## TaZr4S10 (C2/m), atomically thin sheet, layer count 2
DFT (LDA) results
mean density of states in a window of roughly ±0.2 eV centred on EF: 0.296 states/eV per atom

## LaPtPdIn (R3m)
HSE12s+SOC results
mean density of states in a window of roughly ±0.2 eV centred on EF: 0.453 states/eV per atom
average vF: 6.267 10⁵ m/s

## Nb2WMo (P4/mmm), (110) surface, 9.0 Å film
DFT-HSE06 results
mean density of states in a window of roughly ±0.2 eV centred on EF: 0.714 states/eV per atom

## CrV(010) slab (Cmmm), film thickness 8.3 Å
mBEEF results
remark: doubtful: the cell isn't fully relaxed
mean density of states in a window of roughly ±0.2 eV centred on EF: 0.891 states/eV per atom

## Pt3Fe2(100) slab (Fdd2), film thickness 4.6 Å
DFT-r2SCAN results
mean density of states in a window of roughly ±0.2 eV centred on EF: 0.736 states/eV per atom
spin polarization P close to the Fermi level: -49.51 %
largest local spin magnetic moment μ_spin: 3.445 μ_B

## NiPt2Fe(100) slab (I-4m2), film thickness 7.4 Å
HISS results
mean density of states in a window of roughly ±0.2 eV centred on EF: 0.288 states/eV per atom
spin polarization P close to the Fermi level: -4.31 %
largest local spin magnetic moment μ_spin: 3.539 μ_B

## Cu2Ni3Co(100) slab (Pmn21), film thickness 3.7 Å
DFT-r2SCAN results
mean density of states in a window of roughly ±0.2 eV centred on EF: 0.773 states/eV per atom
largest local spin magnetic moment μ_spin: 2.148 μ_B

## LaSrO4 (Cm)
TASK results
mean density of states in a window of roughly ±0.2 eV centred on EF: 1.215 states/eV per atom

## Ir3Cr(001) slab (Pmmn), film thickness 9.3 Å
DFT-HSE06 results
mean density of states in a window of roughly ±0.2 eV centred on EF: 0.808 states/eV per atom

## CaSn4Se6, (100) film, about 9 Å thick (on the ordered crystal's own axes), with Te for the outermost Se
BEEF-vdW results
mean density of states in a window of roughly ±0.2 eV centred on EF: 0.358 states/eV per atom

## Sc5Co4Cu (P4/mmm), (110) surface, 6.5 Å film
DFT-r2SCAN results
mean density of states in a window of roughly ±0.2 eV centred on EF: 0.893 states/eV per atom

## ZnCuNiRh (F-43m)
DFT-HSE06 results
mean density of states in a window of roughly ±0.2 eV centred on EF: 0.634 states/eV per atom
average vF: 4.653 10⁵ m/s

## Pb2Pd(100) slab (I4/mcm), film thickness 6.9 Å
DFT-PBEsol results
mean density of states in a window of roughly ±0.2 eV centred on EF: 0.340 states/eV per atom

## Au2Sr4N(100) slab (I4/mmm), film thickness 10.1 Å
DFT-r2SCAN results
remark: doubtful
mean density of states in a window of roughly ±0.2 eV centred on EF: 0.443 states/eV per atom

## Sn2Pd3Sc2(11-20) slab (R3m), film thickness 6.8 Å
DFT-r2SCAN results
mean density of states in a window of roughly ±0.2 eV centred on EF: 0.549 states/eV per atom

## ScV2B6 (P6/mmm), (10-10) surface, 18.1 Å film
r2SCAN+D3(BJ)-ATM results
mean density of states in a window of roughly ±0.2 eV centred on EF: 0.269 states/eV per atom

## MnAlSi (P4/nmm), (001) surface, 17.1 Å film
DFT (LDA) results
mean density of states in a window of roughly ±0.2 eV centred on EF: 0.792 states/eV per atom
spin polarization P close to the Fermi level: -41.24 %
largest local spin magnetic moment μ_spin: 1.455 μ_B

## BaNiGa2 (R-3m)
DFT-r2SCAN results
mean density of states in a window of roughly ±0.2 eV centred on EF: 0.725 states/eV per atom
average vF: 4.477 10⁵ m/s

## ScHf2NiCu2Al3 (Amm2), (010) surface, 16.7 Å film
DFT-r2SCAN results
mean density of states in a window of roughly ±0.2 eV centred on EF: 0.611 states/eV per atom

## YZr2Ga (Cmcm), (110) surface, 4.2 Å film
DFT-HSE06 results
remark: doubtful
mean density of states in a window of roughly ±0.2 eV centred on EF: 0.977 states/eV per atom

## Ti5O2, (001)-oriented film, t ≈ 8 Å, outermost Ti atoms replaced with V
DFT-HSE06 results
mean density of states in a window of roughly ±0.2 eV centred on EF: 0.461 states/eV per atom

## AgPd2Sr2 (P4/mbm)
DFT-HSE06 results
remark: doubtful
mean density of states in a window of roughly ±0.2 eV centred on EF: 0.417 states/eV per atom

## Ga3Pt3Sc(0001) slab (R-3), film thickness 11.7 Å
DFT-r2SCAN results
mean density of states in a window of roughly ±0.2 eV centred on EF: 0.266 states/eV per atom

## Ta4W (I4/m), (100) surface, 10.9 Å film
GAM results
mean density of states in a window of roughly ±0.2 eV centred on EF: 0.997 states/eV per atom